With LDA, we obtain for Ni4Zn (I4/m) (remark: doubtful: it includes the strain energy of another functional's geometry) an E_form of -0.11 eV/atom.
With OFR2, we obtain for the (100) AuSnAs surface (C2) (13.3 Å thin film) (remark: doubtful: it includes the strain energy of another functional's geometry) a surface energy of 0.49 J/m².
With PBEsol+DMFT, we obtain for Hf2VS3Se3 (P1) a largest long-lived d-shell local moment in the paramagnetic state of 1.190 μB and a largest unscreened (instantaneous) d-shell local moment of 2.014 μB.
With LDA, we obtain for Cu2ZnGa2Se3S2 (Cm) a volume per atom of 19.8 Å³/atom.
Calculations on a neutral Ga interstitial in GaAlAs2 (P1) (24 atoms per supercell) with SCAN yield a theoretical largest Eg near the Fermi energy of 0.547 eV and a theoretical highest occupied to lowest unoccupied eigenvalue gap of 0.000 eV.
With HSE, we obtain for a neutral Rh-on-Si antisite in YRh4Si2 (P42/mnm) (28-atom cell, from the pure elements) (remark: doubtful: it includes the strain energy of another functional's geometry) a formation energy E_f of 2.96 eV.
Calculations on CuInTeS (Cc) with r²SCAN yield a ΔH_mix relative to CuInS2 (I-42d) and CuInTe2 (I-42d) of 26.14 meV per atom.
Calculations on a neutral Ge monovacancy (site 4 of 5) in Sn3Ge5 (Cm) (32-atom cell, Ge-rich growth conditions) with PET-OMat-S (machine-learned potential) yield a formation energy E_f of 1.48 eV.